When a C atom (in C4H10O3P; bonded to 2 H, C and P) of reacted BuPO3H2 (split into C4H10O3P (on Hf) and H (on O)) on amorphous HfO2 with 6.7 OH groups/nm² (coverage 0.42 per nm²) is calculated with r2SCAN+rVV10 (remark: one small patch, and a learned potential made the glass; other products may be lower), the smallest bonded C–H distance is 1.09 Å, the distance from C to its farthest bonded H neighbor is 1.10 Å, the r(C-C) is 1.53 Å, the C-P bond distance is 1.79 Å and the vertical distance above the highest heavy atom of the adsorbate-free surface is 0.7 Å.